{"formula": "geikielite (magnesium titanium trioxide)", "case": "(0001) surface plane, outermost layer Mg, subsurface 3 O", "xc": "r2SCAN", "surface energy γ [J/m2]": 1.21}
{"formula": "WScN3(11-20)", "sg": "R3c", "case": "outermost layer a half-occupied layer of N, subsurface a half-occupied layer of N and N", "xc": "r2SCAN", "surface energy γ [J/m2]": 1.67}
{"formula": "Ti2CaF10(100)", "sg": "C2", "case": "outermost layer 2 F, subsurface CaTi2F6", "xc": "r2SCAN", "surface energy γ [J/m2]": 0.25}
{"formula": "Ti4P3(110)", "sg": "I-43d", "case": "outermost layer a half-occupied layer of Ti, subsurface TiP", "xc": "r2SCAN", "surface energy γ [J/m2]": 1.87}
{"formula": "Pb3NiLa5(10-10)", "sg": "P63/mcm", "case": "outermost layer Pb, subsurface La", "xc": "r2SCAN", "surface energy γ [J/m2]": 0.81}
{"formula": "BiAl2Sb(101)", "sg": "I-42d", "case": "outermost layer a half-occupied layer of Al, subsurface Bi", "xc": "r2SCAN+rVV10", "surface energy γ [J/m2]": 0.98}
{"formula": "Sr(N3)2", "sg": "Fddd", "case": "(010) surface, ending in 2 N over SrN2", "xc": "r2SCAN", "surface energy γ [J/m2]": 0.40}
{"formula": "Sb2SeS2(0001)", "sg": "R-3m", "case": "outermost layer S, subsurface Sb", "xc": "r2SCAN+rVV10", "surface energy γ [J/m2]": 0.15}
{"formula": "Fe4Pt", "sg": "I4/m", "case": "(100) surface, ending in Fe over Fe and Pt", "xc": "r2SCAN", "surface energy γ [J/m2]": 2.23}
{"formula": "ZnSr2TeO6(001)", "sg": "C2/m", "case": "outermost layer a half-occupied layer of Zn, subsurface O", "xc": "r2SCAN", "surface energy γ [J/m2]": 1.09}
{"formula": "PdSrP(0001)", "sg": "P63/mmc", "case": "outermost layer a half-occupied layer of Sr, subsurface PdP", "xc": "r2SCAN", "surface energy γ [J/m2]": 1.23}
{"formula": "ZnRuY2(102)", "sg": "P4/mmm", "case": "outermost layer Y, subsurface RuZn", "xc": "r2SCAN", "surface energy γ [J/m2]": 1.26}